Formula	Symmetry	System	Functional	Remark	Result
rhombohedral GeSi3C	R3m, No. 160	+3.6% isotropic strain within the (0001) plane	GFN1-xTB (tight binding)	-	near-Fermi-level density of states (DOS, window half-width ≈ 0.2 eV) 0.079 states/eV per atom; strain-induced change in total energy 25.14 meV atom⁻¹; mean in-plane stress σ_∥ (positive = tensile) 6.168 GPa
GeSb2Se2Te2	-	sheet	PBEsol	doubtful	conduction band minimum below the vacuum level 4.7 eV
BiInSeTe2	-	sheet	PBE	-	mean NN distance 2.920 Å; z_max − z_min of the atomic positions 6.962 Å; unit-cell parameter a 4.267 Å; b 7.442 Å; average nearest-neighbor distance at the 6-coordinate In site 2.939 Å
Sn3CdO4	P4mm	on the lattice of Sn3ZnO4	HSE06	-	calculated E_gap 0.8 eV
trigonal GeSi5	P3m1, No. 156	+0.75% isotropic strain within the (0001) plane	MS2	-	strain-induced change in total energy 1.655 meV atom⁻¹; mean in-plane stress σ_∥ (positive = tensile) 1.702 GPa
orthorhombic SnZr3Hf4	Pmm2, No. 25	under uniaxial strain of -1.5% in the [010] direction	PBEsol	-	maximum distance from Hf to its first-shell neighbors 3.212 Å; mean ε_trans 0.454 %
cubic Sc3BPb	Pm-3m, No. 221	-	PBE	-	ν_VRH 0.174; polycrystalline longitudinal elastic wave velocity v_l 5.420 km s⁻¹; v_t (polycrystal) 3.406 km s⁻¹; θ_D from elastic constants 407.4 K
Li6NBi	P-6m2	-	PET-OMat-S (machine-learned potential)	-	volume 15 Å³/atom